crystal, space group, system, functional, mean distance to the nearest neighbour [Å], distance between the film's outermost nuclei [Å], shortest distance between two atoms [Å]
TaW, "Cmme, orthorhombic", "(110)-oriented surface, slab thickness = 7.9 Å", r2SCAN, 2.640, 6.463, 2.525